Computed values

Crystal	Symmetry	Method	Remark	Mixing energy relative to BaSrHf<sub>2</sub>O<sub>6</sub> and BaSrTi<sub>2</sub>O<sub>6</sub> in the I-42m structure [meV/atom]
BaSrHfTiO6	I-4	PBE0	doubtful: it includes the strain energy of another functional's geometry	3.296